[RPA@r²SCAN] HfZrSi4C6 (#8): energy of mixing from HfSi2C3 and ZrSi2C3 in the Imm2 structure = 0.130 meV/atom